compound, space group, theory, shear modulus [GPa], Young's modulus [GPa]
orthorhombic O6W2Zn, "Pmn21, no. 31", r²SCAN+U, 74, 191